First-principles data

[one-shot HSE06 on r²SCAN+rVV10 orbitals and geometries] a free-standing (100) film of 6 cation layers cut from antipolar orthorhombic (Pbca) ZrO2, indexed on a 10.1 × 5.3 × 5.1 Å cell, with 1 HCl taken up on each face per 27 Å² cell (remark: not checked against measurements; sensitive to the arrangement of H; the k-mesh can miss a band edge): bulk-referenced electron affinity (average of the two surfaces) = 3.58 eV
[optB88-vdW//r²SCAN+rVV10] dehydrated a-SiO2 (1.4 free OH nm⁻², strained and exposed Si), reaction O-H* + PH3 → O-PH2* + H2, surface cell area 1.45 nm² (remark: r2SCAN+rVV10 missed its lab check on barriers; one patch of a glass that a learned potential made; other bonds change too; the slab has a lower form): activation energy from the adsorbed state = 3.09 eV, ETS relative to the separated reactants = 2.42 eV
[RPBE//rev-vdW-DF2] elementary step HF* → F* + H* on O/Mo(110) (O precoverage 10.7 nm⁻²), supercell area of 1.12 nm² (remark: not checked against measurements; the layer rearranges into a lower form than its reference; the layer has a lower arrangement that the search missed): energy of reaction with all species adsorbed separately = -0.98 eV
[DFT-r2SCAN] the fcc Ir(111) / 11 atomic planes of N-terminated rock-salt TiN(111) / fcc Ir(111) junction, listed from the bottom up, matched at 16:13:16 surface cells, strained by up to 0.5%, each crystal's close-packed rows turned from the last one's by 14° then 14°, the two leads aligned (remark: an idealized interface; a lower structure may exist): spacing between the terminal TiN plane and the first plane of the upper Ir = 1.87 Å, nearest-neighbour N–Ir spacing (minimum) between the TiN and the overlying Ir = 1.99 Å, nearest-neighbour Ti–Ir spacing (minimum) between the TiN and the overlying Ir = 2.94 Å
[ωB97X-D3(BJ)] reactant complex (RC) for the ligand-exchange reaction RuF5 + SiH2Cl2 → RuHF4 + SiHCl2F in the gas phase, quartet state: Ru–F distance (bond broken in the reaction) = 1.86 Å, MBO of the Ru–F bond that breaks in the reaction = 0.76, Si–H distance (bond broken in the reaction) = 1.46 Å, MBO of the Si–H bond that breaks in the reaction = 0.96, r_Ru–H (bond formed during the reaction) = 3.56 Å, Mayer bond order of the Ru–H bond formed in the reaction = 0.00
[LAK ΔSCF on r²SCAN geometries] low-density non-crystalline InGaZnO4 (mass density 4.75 g/cm³), Ga atom (neighbours O at 1.83, 1.85 and 1.85 Å; H at 1.71 Å; nearest metal In at 2.95 Å; 1.71 Å from the defect) at an O vacancy holding one H (charge +1; as H on metal; the missing O was bonded to 2 In, 1 Ga and 1 Zn; nearest metals Ga at 2.0 Å, In at 2.0 Å, In at 2.5 Å, Zn at 2.8 Å and Zn at 3.5 Å) (remark: not checked against measurements; a learned potential made the glass; without the cell's charged background, about 0.2 eV higher per unit of positive charge): gallium 2p core-level binding energy minus its mean value in the film without defects = 0.53 eV
[LAK on r²SCAN geometries] amorphous In-Ga-Zn oxide (In:Ga:Zn = 3:1:1), O atom (bonded to 2 In and 1 Ga; to 3 In and 1 Ga without the defect; 2.99 Å from the defect) at interstitial H (charge -1; as a hydroxyl; nearest metals Ga at 2.3 Å, In at 2.5 Å, In at 2.5 Å, In at 2.8 Å and Ga at 2.9 Å) (remark: such values missed their lab check; a learned potential made the glass; it may ionize in a larger cell; metals trap two of the electrons, and in HSE06 such forms are almost never as stable as charge +1; includes a lasting rearrangement of the glass): ¹⁷O QCC (C_Q) = 3.71 MHz
[DFT-HSE06] zinc-blende GaAs [F-43m], vacancy of Ga next to interstitial H, charge 0, spin 1, about Cs symmetry, nucleus: As with 4 Ga at 2.45 to 2.48 Å, 4.08 Å from the atom with the most spin, mean of 2 alike (remark: the ground state is unsure; the isotropic part lacks core polarization; in a test radical the isotropic part was over 25% off the all-electron value): ⁷⁵As hyperfine principal component A1 (ordered by increasing magnitude) = 4.28 MHz, principal HFCC A(⁷⁵As), intermediate in magnitude = 4.84 MHz, ⁷⁵As A-tensor principal value A3 (ordered by increasing magnitude) = 30.8 MHz
[ωB97X-D3(BJ)] gaseous MoH(CO)5⁺, singlet, cation of: pentacarbonylhydridomolybdenum: zero-point vibrational energy = 1.344 eV
[DFT (LDA)] calcium and silicon co-doped AlN, hexagonal BN-like polymorph with planarity enforced, 8.33% and 8.33% of cation sites respectively, pinned to the wurtzite polymorph's (0001) surface mesh, biaxial in-plane strain of -2%, cation disorder from a single Al40Ca4Si4N48 SQS (remark: not checked against measurements): relative energy with respect to the wurtzite film = 598.0 meV per formula unit
[rev-vdW-DF2] decomposition of SiH3CH3* into CH3* + SiH3* on the Si-terminated (021) facet of TiSi2 in the C49 structure (cell axes a < c < b) (remark: not checked against measurements): energy of reaction with all species adsorbed separately = -1.11 eV
[PBEsol ΔSCF on r²SCAN geometries] β-Si3N4, O–B defect pair (O_{N}–B_{Si}), charge 0, on the N site with 3 Si at 1.73 Å, atom: O with 2 Si at 1.65 Å, part of the defect (remark: such values missed their lab check): O 1s core-level binding energy shift relative to substitutional O on the N site in charge state +1 = -2.28 eV
[B2GP-PLYP-D3(BJ)//ωB97X-D3(BJ)] electron-induced heterolytic cleavage NbF5(AsH3) → NbF4(AsH3)⁺ + F⁻ in the gas phase (remark: not checked against measurements): 0 K thermochemical limit for the reaction = 9.29 eV
[LAK on r²SCAN geometries] amorphous 5:1:3 indium-gallium-zinc oxide, In atom (bonded to 6 O; 3.17 Å from the defect) at interstitial H (charge -1; as a hydroxyl; nearest metals Zn at 2.6 Å, In at 2.6 Å, Zn at 3.0 Å, In at 3.0 Å and In at 3.2 Å) (remark: such values missed their lab check, which had only other elements; a learned potential made the glass; it may ionize in a larger cell; metals trap two of the electrons, and in HSE06 such forms are almost never as stable as charge +1; includes a lasting rearrangement of the glass): ¹¹⁵In quadrupole coupling C_Q (eQV_zz/h) = 178 MHz
[RPBE ΔSCF on r²SCAN+rVV10 geometries] bare Co(0001), C atom (in CH3; bonded to 3 H, and to 3 Co of the surface; one of 2 alike) of reacted GaMe3 (split into CH3Ga (on Co) and 2 × CH3 (on Co)), coverage 1.19 per nm² (remark: its lab check passed, but had no case like this; other products may be lower): C 1s core-electron binding energy (CEBE) from EF on a scale anchored to one measured line = 283.95 eV
[rev-vdW-DF2] Ir(CH3C(O)CHC(CH2)O)(CO)2 on the mixed Al/Ir termination of IrAl(110): Ir–O bond length in the adsorbate = 2.23 Å, longest carbon-oxygen bond length in the adsorbate = 1.39 Å, longest iridium-carbon bond length in the adsorbate = 2.02 Å